Simulation summary

Within r²SCAN, NiCu4Zn3 (space group C2/m) is found to have an unscreened free-electron (Drude) plasma energy of 6.76 eV, a lowest of the three principal unscreened plasma energies of 6.46 eV, a lowest-energy plasmon of 11.64 eV, a −ε′/ε″ (633 nm) of 0.87, a solar absorptance of an opaque sample of 27 % and a T_vis of a 10 nm film of 24 %. Ta2WFe intermetallic (space group Fm-3m) was studied in r²SCAN, where its unscreened free-electron (Drude) plasma energy equals 3.89 eV, its lowest-energy plasmon equals 22.28 eV, its solar absorptance of an opaque sample equals 38 %, its T_vis of a 10 nm film equals 11 % and its average interband ε₂ between 800 and 2500 nm equals 48. Within r²SCAN, W2RuB2 (space group Immm) is found to have an unscreened free-electron (Drude) plasma energy of 4.62 eV, a lowest of the three principal unscreened plasma energies of 3.37 eV, a −ε′/ε″ (633 nm) of 0.00, a solar absorptance of an opaque sample of 38 %, a T_vis of a 10 nm film of 16 % and a hyperbolic bandwidth of 0.00 eV. Within r²SCAN, Ba3AgGa4 intermetallic (space group Pmmn) is found to have an unscreened free-electron (Drude) plasma energy of 2.22 eV, a lowest of the three principal unscreened plasma energies of 0.85 eV, a lowest-energy plasmon of 10.37 eV, a solar absorptance of an opaque sample of 47 %, a T_vis of a 10 nm film of 28 % and a hyperbolic bandwidth of 0.00 eV. ScCoRhSn intermetallic (space group F-43m) was studied in r²SCAN, where its unscreened free-electron (Drude) plasma energy equals 3.77 eV, its lowest-energy plasmon equals 14.38 eV, its solar absorptance of an opaque sample equals 51 %, its T_vis of a 10 nm film equals 26 % and its average interband ε₂ between 800 and 2500 nm equals 17. Within r²SCAN, Ti2RhCu intermetallic (space group I4/mmm) is found to have an unscreened free-electron (Drude) plasma energy of 3.94 eV, a lowest of the three principal unscreened plasma energies of 3.80 eV, a lowest-energy plasmon of 14.09 eV, a −ε′/ε″ (633 nm) of 0.17, a solar absorptance of an opaque sample of 42 % and a T_vis of a 10 nm film of 33 %. Within r2SCAN+rVV10, LaIn2Bi2 (space group Cmcm) is found to have an unscreened free-electron (Drude) plasma energy of 4.31 eV, a lowest of the three principal unscreened plasma energies of 2.20 eV, a lowest-energy plasmon of 12.29 eV, a −ε′/ε″ (633 nm) of 0.45, a solar absorptance of an opaque sample of 29 % and a T_vis of a 10 nm film of 15 %. Within r²SCAN, Ac3Al4Sn2 intermetallic (space group C2/m) is found to have an unscreened free-electron (Drude) plasma energy of 3.17 eV, a lowest of the three principal unscreened plasma energies of 2.55 eV, a lowest-energy plasmon of 12.24 eV, a −ε′/ε″ (633 nm) of 0.07, a solar absorptance of an opaque sample of 46 % and a T_vis of a 10 nm film of 27 %.